DFT results

PBEsol run on tetragonal CoPt2Ni(110) surface in P4/mmm, film thickness 5.7 Å finished: net spin moment = 0.85 μB per atom
rSCAN run on orthorhombic RuBiO4 in Cmcm finished: net spin moment = 0.18 μB per atom
HSE06 run on rhombohedral Mn2SSe2 in R-3m finished: net spin moment = 1.60 μB per atom
HSE06 run on monoclinic Y2FeC2(010) surface in C2/m, film thickness 10.0 Å finished: net spin moment = 0.59 μB per atom
PBEsol run on Sr2MnO3F in P4/nmm, (100) surface, 9.5 Å film (remark: not the ground state) finished: net spin moment = 0.57 μB per atom
r²SCAN run on tetragonal RhPtNi2 in I-4m2 finished: net spin moment = 0.76 μB per atom
r²SCAN run on monoclinic CoPd4 in C2/m (remark: doubtful: the cells may be in different spin or electronic states, so their differences needn't come from the stated change) finished: net spin moment = 0.67 μB per atom
LDA run on ZrTiAg, (100) thin film, around 9 angstroms thick, outermost silver swapped out for lithium finished: net spin moment = 0.14 μB per atom